Calculated properties

According to ωB97M-V//ωB97X-D3(BJ), the unimolecular decomposition of the free RhClBr2 cation to Cl + RhBr2⁺ (remark: not checked against measurements; a ground state's spin is unsure; the ion may have a lower form) has a dissociation energy at 0 K of 1.91 eV.
According to LDA on r2SCAN geometries, the intrinsic stacking fault on (111) in SiC in F-43m (under 2% compressive biaxial strain in the plane) (remark: not checked against measurements) has a fault energy of -21.4 mJ/m².
According to r2SCAN+rVV10//rev-vdW-DF2, CH3CHC* dissociation to CH2CHC* + H* over Si-terminated TiSi(210) (lattice constants b < c < a) (remark: the same calculation in rev-vdW-DF2 missed its lab check) has an activation barrier from the adsorbed reactant of 0.48 eV.
According to ωB97X-D3(BJ), gaseous MoCl4(PMe3)2⁻ (quartet, anion of: tetrachlorobis(trimethylphosphine)molybdenum) has a largest Cl-Mo-P angle of 93 degrees and a P-Mo-P angle of 176 degrees.